DFT results

Task: estimate the r²SCAN result for an O atom (bonded to 3 Ga; 3.87 Å from the defect) at an O vacancy holding two H (charge +2; as one H on metal and a hydroxyl; the missing O was bonded to 1 Ga and 3 Zn; nearest metals Zn at 1.8 Å, Zn at 1.9 Å, Zn at 2.1 Å, Ga at 2.4 Å and In at 3.4 Å) in amorphous oxide with a metal composition of In:Ga:Zn = 1:2:1 (remark: not checked against measurements; a learned potential made the glass; without the cell's charged background, about 0.2 eV higher per unit of positive charge; with the core hole its sign may differ).
Answer: initial-state O 1s core-level shift (CLS) from the mean O binding energy in the defect-free film 0.73 eV and O 1s binding energy shift in the initial-state approximation, relative to the same atom without the defect 0.47 eV

Q: What does r2SCAN + Boltzmann transport with a constant mean free path give for marcasite-type CuSe2 (r2SCAN cell and atomic positions, with b > a > c) (remark: this method missed its lab check)?
A: The Hall carrier density at 295 K from the absolute value of the average Hall coefficient is 2.95 ×10²² cm⁻³ and the μ_H(295 K) per nm of mean free path is 1.56 cm² V⁻¹ s⁻¹.

Task: estimate the RPBE on rescaled rev-vdW-DF2 geometries result for Sn in place of one Al atom in the top plane of the Al/Ni-terminated NiAl(110) surface (remark: the same calculation in rev-vdW-DF2 missed its lab check on pure metals).
Answer: ΔE_sub for host + α-Sn(s) → Sn-substituted host + Al(s) 0.06 eV and segregation energy relative to the equivalent site 4.2 Å below the surface (negative if this site is favored) -1.60 eV

Q: What does ωB97M-V/SMD//B3LYP-D4 give for the aqueous cleavage of the Si-O bond of Si(OSiH3)2F-OSiH3 (a cluster model of SiO2) by water (helped by NH4⁺) (with 3 extra explicit water molecules and 1 M etchant, via an associative route) (remark: this method missed its lab check)?
A: The ΔG‡(25 °C, largest rise from reactants or any earlier minimum) is 66.3 kJ mol⁻¹, the log10 of the Eyring rate constant per bond (s⁻¹) at 25 °C and 1 M etchant is 1.2 and the common logarithm of the per-bond second-order rate constant k_2 in L mol⁻¹ s⁻¹ (Eyring theory, 25 °C, infinite dilution) is 1.2.

Task: estimate the RPBE + transition-state theory with r2SCAN vibrations result for Ca-Si divacancy in CaSi in Cmcm (remark: the same calculation in r2SCAN missed its lab check on diffusion in compounds; uses lower magnetic states in which it wasn't relaxed).
Answer: log10 D_d ∥ c (defect diffusivity in cm²/s, T = 300 °C) -11.9

Task: estimate the PBE0-D3(BJ)//ωB97X-D3(BJ) result for the gas-phase dissociative electron attachment e⁻ + AsEt → As + C2H5⁻ (remark: not checked against measurements).
Answer: thermodynamic energy threshold E_thr at 0 K 2.65 eV

Task: estimate the r²SCAN result for fluorine interstitial impurity at the (110) twin interface in MnP-type NiSi (solute concentration at the boundary of 1 atom/0.68 nm²) (remark: not checked against measurements; the fracture surfaces are metastable).
Answer: free-surface minus interface segregation energy per solute atom (Rice-Wang, negative = embrittling), with the most stable site on either fracture surface -4.06 eV, segregation-induced change in ideal work of fracture per unit area, solute at its most stable site on either fracture surface -0.96 J m⁻² and free-surface segregation energy ΔE_seg^FS in NiSi, relative to the solute on an interstitial bulk site, for the most stable site on either fracture surface (negative = segregation favored) -4.91 eV

Task: estimate the RPBE//rev-vdW-DF2 result for Cl–Si bond cleavage in adsorbed SiCl on W(110), leaving Cl* and Si* (remark: the saddle is mainly another motion than the bond's breaking).
Answer: activation barrier relative to the adsorbed reactant 0.55 eV